Computed values

Compound & Symmetry & System & Functional & Remark & Result \\
\hline
splitting of surface-bound Si2H6 into adsorbed SiH3SiH2 and one hydrogen adatom on the silicon-terminated (112) face of tetragonal MoSi2 precovered with 12.1 oxygen atoms per square nanometer & - & surface cell area 1.24 nm² & RPBE//rev-vdW-DF2 & the surface itself rearranges; the layer has a lower arrangement that the search missed; may include a further rebuilding of the surface & activation barrier from the adsorbed reactant 1.19 eV; reverse activation barrier from the separately adsorbed products 1.23 eV \\
AlOF in the amorphous phase & - & reaction Al* + 3 F* + Sn(acac)2(g) → Al vacancy + AlF2(acac)(g) + SnF(acac)(g) at a top Al atom (originally bonded to 4 F and 2 O), 1.39 nm² supercell with the surface rebuilt & ωB97M-V//r²SCAN+rVV10 & r2SCAN+rVV10 missed its lab check on which materials etch; one site of one small amorphous model & overall reaction energy per atom removed 4.04 eV \\
rutile GeO2 & P42/mnm & N on O's site, charge 0, spin 1/2, about C2v symmetry, nucleus: Ge with 5 O at 1.88 to 1.89 Å and 1 N at 1.93 Å, 1.93 Å from the atom with the most spin & r²SCAN on HSE06 geometries & - & quadrupole coupling eQVzz/h of ⁷³Ge -14.8 MHz; net spin on the atom (in its Voronoi cell) -0.008 electrons \\
RuAl & Pm-3m & free-standing 1.47 nm diameter [100] nanowire, 38 atoms per repeat, as Al19Ru19 & RPBE on rescaled r²SCAN geometries & not checked against measurements & excess energy over the bulk crystal (0 K) 0.531 eV/atom; excess energy per nominal surface area (0 K) 2.30 J/m² \\
vinyltrimethylsilane adsorbed on α-cristobalite SiO2(101) with 4.9 single silanols per nm² & - & molecular adsorption, coverage 0.61 nm⁻² & r²SCAN+rVV10 & - & deformation energy of the surface 0.06 eV; deformation energy of the adsorbate 0.01 eV; interaction energy of the deformed adsorbate and surface -0.69 eV; nonlocal dispersion term of the adsorption energy -0.32 eV \\
Al5Mo & R-3c & oxygen at an interstitial site (O_i) & r²SCAN & - & relaxation volume (192-site supercell) 6.5 Å³; distance from the defect atom to the nearest Al atom 1.86 Å \\
Nb impurity replacing Hf at the 180° DW on (010) in the polar o-phase (Pca2_1) of HfO2 & - & opposite tetragonal-mode signs in the two domains, no polar-layer offset (locally Pbca), q = +1, defect at nonpolar parent coordinates (0, 0, 0), 53 Å² of DW per defect & r²SCAN+rVV10 & - & shortest bond of Nb (at its best place at the wall) 1.90 Å; Bader charge of Nb (at its best place at the wall) 2.89 e; shortest bond of Nb (in its preferred domain) 1.90 Å; Bader charge of Nb (in its preferred domain) 2.89 e \\
the aqueous equilibrium [Mn(H2O)6]³⁺ + NH3 ⇌ [Mn(NH3)(H2O)5]³⁺ + H2O & - & - & PBE0-D3(BJ)/SMD//B3LYP-D4 with 12 explicit outer waters & the same calculation in ωB97M-V/SMD missed its lab check; the method's mean absolute error on like measurements is 2.2 log units & log10 of the binding constant at 25 °C 6.5 \\
free-standing Hf0.5Zr0.5O2 slab (parent phase: monoclinic P21/c, orientation: (001), cation layers: 4) & - & alternating Hf/Zr atomic layers, clean surfaces & LDA on r²SCAN+rVV10 geometries & not checked against measurements & surface energy (mean of both faces) 1.89 J/m²; energy relative to the bulk monoclinic (P21/c) phase 783.4 meV per cation; energy of the crystal that it was cut from relative to the bulk monoclinic (P21/c) phase 0.3 meV per cation; magnitude of the difference between its faces' vacuum levels 0.04 eV \\
polar orthorhombic HfO2 (space group 29) with cation-site Mg at 3.12% and compensating O vacancies on 1.56% of the O sublattice & - & (111)-oriented film at +1% epitaxial strain, biaxial, one Hf31MgO63 special quasirandom structure, uniform switching in which polar layers become spacers and vice versa & GGA-PBEsol & not checked against measurements & energy of the reversed state relative to the start, with the dopants left in place 15.3 meV per formula unit; spontaneous polarization (half the charge switched along c) 49.1 μC/cm² \\
Mo(110)-(2×1) with 0.5 ML of O in threefold hollow sites & - & surface Mo atom (bonded to 2 O and 10 Mo, and to F of the adsorbate; 1.1 Å below the adsorbate-free surface's top heavy atom; one of 2 alike) beside reacted XeF2 (split into Xe (with no bond to the surface) and 2 × F (on Mo)), adsorbed at a surface density of 0.89 × 10¹⁴ per cm² & RPBE ΔSCF on r²SCAN+rVV10 geometries & its lab check passed, but had no case like this; other products may be lower & core-level Mo 3d5/2 binding energy (from the Fermi level, calibrated to one measured line) 228.34 eV; core-level Mo 3d5/2 binding-energy shift (relative to the substrate's own line) 0.44 eV \\
gas-phase reaction Ir(acac)3 → Ir(acac)2(CH3) + CH3C(O)CHCO & - & acac: acetylacetonate & optB88-vdW//PBE0-D3(BJ) & not checked against measurements & reaction enthalpy at 298 K 210.0 kJ/mol \\
the gas-phase reaction Mo(NtBu)2(OiPr)2 → Mo(NtBu)2(OH)(OiPr) + propene & - & - & transition-state theory on ωB97M-V//PBE0-D3(BJ) & not checked against measurements & log10 of the high-pressure rate constant in s⁻¹ (200 °C) -13.4; log10 of the high-pressure rate constant in s⁻¹ (300 °C) -8.6; log10 of the high-pressure rate constant in s⁻¹ (400 °C) -5.2 \\
hexagonal ZrB₂ & P6/mmm & Cu-on-B substitution & r²SCAN & not checked against measurements; may not be converged with the cell's size & solution energy (against bulk Cu and bulk B) 2.38 eV \\
wurtzite AlN & P63mc & Mn migration by the interstitial mechanism, path: the lowest for long-range travel within one plane, charge +2 & GGA-PBEsol & not checked against measurements & migration barrier 1.18 eV; migration volume (positive if pressure raises the barrier) 2.5 Å³ \\
perovskite NaTaO3 & - & (001) film at +3% biaxial strain, space group Cc & r²SCAN+rVV10 & not checked against measurements & share of O in the valence band edge 0.99; share of Ta in the conduction band edge 0.94; share of O in the conduction band edge 0.06 \\
gaseous SOF4 & - & name: thionyl tetrafluoride & binary-encounter-Bethe (BEB) theory on Hartree-Fock orbitals with an ωB97M-V threshold & not checked against measurements & total electron-impact ionization cross section at 15 eV 0.0686 Å²; total electron-impact ionization cross section at 20 eV 0.472 Å²; total electron-impact ionization cross section at 30 eV 2.36 Å²; total electron-impact ionization cross section at 50 eV 4.95 Å²; total electron-impact ionization cross section at 70 eV 6.20 Å²; total electron-impact ionization cross section at 100 eV 6.89 Å² \\
Hf0.5Zr0.5O2:Al,W (12.5 and 6.25 cat%, respectively) in the monoclinic P21/c phase & - & zero external stress, random alloy modelled by one Hf13Zr13Al4W2O64 SQS & r²SCAN+rVV10 & - & effective coordination number of Al 5.0; mean bond length of Al 1.907 Å; effective coordination number of Hf 6.5; mean bond length of Hf 2.116 Å; effective coordination number of Zr 6.4; mean bond length of Zr 2.120 Å \\
Mo(CH3C(CH2)(CH3)N) adsorbed on Mo/N-terminated β-Mo2N(001) & - & - & rev-vdW-DF2 & - & shortest bond from adsorbate Mo to surface Mo 2.60 Å; shortest bond from adsorbate C to surface Mo 2.23 Å; shortest bond from adsorbate N to surface Mo 2.03 Å; longest C-C bond length within the adsorbate 1.55 Å; Mo-N bond length within the adsorbate 1.89 Å; C-N bond length within the adsorbate 1.48 Å \\
amorphous In-Ga-Zn-O (In:Ga:Zn = 2:1:1) & - & 18 Zn atoms, pristine, quenched model 5 & r²SCAN & such values missed their lab check; a learned potential made the glass & mean size of the quadrupole coupling C_Q of ⁶⁷Zn (over all) 20.0 MHz; mean size of the quadrupole coupling C_Q of ⁶⁷Zn (over the 16 bonded to 4 O) 19.3 MHz \\
amorphous In-Ga-Zn-O (In:Ga:Zn = 4:1:1) & - & O atom (bonded to 2 Ga and 1 Zn; to 1 In, 2 Ga and 1 Zn without the defect; 3.73 Å from the defect) at an O vacancy (charge 0; the missing O was bonded to 2 In and 1 Ga; nearest metals In at 1.6 Å, In at 1.8 Å, Ga at 2.8 Å, In at 3.2 Å and In at 3.9 Å) & HSE06 on r²SCAN geometries & such values missed their lab check; a learned potential made the glass; includes a lasting rearrangement of the glass & quadrupole coupling C_Q of ¹⁷O 4.87 MHz \\
NiSi & Pnma & Fe on Si's site & PBEsol + defect scattering theory & not checked against measurements; the functionals differ widely & residual resistivity in the dilute limit (averaged over directions) 17.7 μΩ cm per at.% \\
HfI3 & P63/mcm & - & RPBE//rev-vdW-DF2 & not checked against measurements; has imaginary modes & harmonic enthalpy of formation at 298 K (from solid Hf and I2 gas at 1 bar) -0.847 eV/atom \\
dissociation of adsorbed Al(CH3)2Cl2 into adsorbed Al(CH3)2Cl and Cl on the Al/Rh-terminated RhAl(110) surface & - & - & RPBE//rev-vdW-DF2 & this method puts whole depositions too far uphill & reaction energy (each species adsorbed separately) -0.18 eV \\
isolated Sn⁰–Ba⁰ atom pair & - & lowest-energy spin-unrestricted solution found & scalar-relativistic r²SCAN & - & expectation value of S² (1.4 Å apart) 0.00; expectation value of S² (1.5 Å apart) 0.00; expectation value of S² (1.6 Å apart) 0.00; expectation value of S² (1.8 Å apart) 0.00; expectation value of S² (2 Å apart) 0.00; expectation value of S² (2.2 Å apart) 0.00 \\
P-4m2 Si3Ge with 2.5×10²⁰ B atoms/cm³ occupying 2.08% of the Ge positions & - & ordered alloy, neutral dopants in a periodic supercell, undoped r2SCAN lattice parameters, without SOC & LAK on r²SCAN geometries & the same calculation in HSE06 missed its lab check & theoretical change in the band gap (undoped host with as many holes in jellium) 0.005 eV; optical effective mass (undoped host with as many holes in jellium) 0.331 m_e; unscreened plasma energy (undoped host with as many holes in jellium) 1.02 eV \\
gas-phase dissociative ionization e⁻ + CH2FCH=CH2 → allyl + F⁺ + 2 e⁻ & - & parent molecule: 3-fluoropropene, allyl: allyl radical & CCSD(T)//ωB97X-D3(BJ) & - & thermochemical threshold energy at 0 K 21.47 eV \\
cyclo[CH(CH2CH3)CH2CH2CH2CH2] adsorbed on Al/Ni-terminated NiAl(110) & - & - & rev-vdW-DF2 & this method missed its lab check on binding energies & harmonic free energy of adsorption at 10 Pa (200 °C) 0.67 eV; harmonic free energy of adsorption at 10 Pa (300 °C) 0.92 eV; harmonic free energy of adsorption at 10 Pa (400 °C) 1.16 eV \\
Cu & Fm-3m & Y substituting for Cu at the unstable stacking fault for 1/6[11-2] slip on (111) & r²SCAN & not checked against measurements & segregation energy (on the site nearest the fault plane, negative if bound) -0.220 eV; change in the fault energy per 1% of sites (estimated for a dilute random solution) -12.4 mJ/m² \\
pristine C54 TiSi2(001) & - & C atom (bonded to 2 H, C and Ga, and to Ti of the surface) of intact adsorbed GaEt3, adsorbed at a surface density of 0.64 × 10¹⁴ per cm² & RPBE ΔSCF on r²SCAN+rVV10 geometries & its lab check passed, but had no case like this; the thin slab distorts; the surface is metastable, as it has a lower form; at best metastable, as a reacted form is lower & core-level C 1s binding energy (from the Fermi level, calibrated to one measured line) 284.11 eV \\
zinc-blende Si0.5Ge0.5 & F-43m & diffusion of interstitial argon, an ordered alloy, path: the lowest for long-range travel, charge 0 & r²SCAN & not checked against measurements & lowest principal value of the saddle's elastic dipole less the ground state's orientation average (positive if it expands the crystal) -13.5 eV; middle principal value of the saddle's elastic dipole less the ground state's orientation average (positive if it expands the crystal) 8.1 eV; highest principal value of the saddle's elastic dipole less the ground state's orientation average (positive if it expands the crystal) 8.1 eV \\
amorphous InGaZnO4 cooled from the melt at 270 K/ps & - & O atom (bonded to 2 In and 2 Zn; 2.79 Å from the defect) at an O vacancy (charge 0; the missing O was bonded to 1 In, 1 Ga and 2 Zn; nearest metals Ga at 1.5 Å, In at 1.9 Å, Zn at 2.2 Å, Zn at 2.5 Å and In at 3.5 Å) & LAK on r²SCAN geometries & such values missed their lab check; a learned potential made the glass & quadrupole coupling C_Q of ¹⁷O 2.20 MHz \\